1. CsHo₂Te₃ in P6₃/mmc: r²SCAN rms group velocity of electrons at the Fermi energy 6.03 10⁵ m/s, plasma frequency anisotropy ωp,mid/ωp,min 4.5
2. MgWC₂ in R3̄m: r²SCAN rms group velocity of electrons at the Fermi energy 6.15 10⁵ m/s, ħω_p,a 4.22 eV, plasma frequency along the b axis 4.22 eV, plasma frequency ωp along c 3.93 eV
3. KSr3Ti2Ta2O12 in P-4m2: r²SCAN rms group velocity of electrons at the Fermi energy 4.05 10⁵ m/s
4. Au5CdSi in Cmcm: r²SCAN rms group velocity of electrons at the Fermi energy 8.07 10⁵ m/s, ħω_p,a 5.56 eV, plasma frequency along the b axis 5.00 eV, plasma frequency ωp along c 4.88 eV
5. Ge₃Sb₄ in R3̄m: r²SCAN rms group velocity of electrons at the Fermi energy 9.41 10⁵ m/s, ħω_p,a 6.05 eV, plasma frequency along the b axis 6.05 eV, plasma frequency ωp along c 5.74 eV
6. BaAcH₄ in P4/mmm: r²SCAN rms group velocity of electrons at the Fermi energy 5.20 10⁵ m/s, ħω_p,a 3.37 eV, plasma frequency along the b axis 3.37 eV, plasma frequency ωp along c 3.31 eV
7. YScTe2 in Pmma: r²SCAN rms group velocity of electrons at the Fermi energy 3.71 10⁵ m/s, ħω_p,a 3.53 eV, plasma frequency along the b axis 2.52 eV, plasma frequency ωp along c 2.70 eV
8. rock salt indium monoselenide in Fm3̄m: r²SCAN rms group velocity of electrons at the Fermi energy 9.04 10⁵ m/s, ħω_p,a 6.53 eV, plasma frequency along the b axis 6.53 eV, plasma frequency ωp along c 6.53 eV
9. CsCaLaNi₆P₆ in P4/nmm: r²SCAN rms group velocity of electrons at the Fermi energy 4.22 10⁵ m/s, ħω_p,a 4.50 eV, plasma frequency along the b axis 4.50 eV, plasma frequency ωp along c 0.48 eV, plasma frequency anisotropy ωp,mid/ωp,min 9.4
10. Sr₄Ta₃O₁₀ in I4/mmm: r²SCAN rms group velocity of electrons at the Fermi energy 5.72 10⁵ m/s, ħω_p,a 4.40 eV, plasma frequency along the b axis 4.40 eV, plasma frequency ωp along c 1.75 eV
11. LiAl₃H in P4/nmm: r²SCAN rms group velocity of electrons at the Fermi energy 12.07 10⁵ m/s, ħω_p,a 9.92 eV, plasma frequency along the b axis 9.92 eV, plasma frequency ωp along c 2.07 eV
12. NdNiGe₂ in Cmcm: r²SCAN rms group velocity of electrons at the Fermi energy 5.65 10⁵ m/s, plasma frequency anisotropy ωp,mid/ωp,min 1.4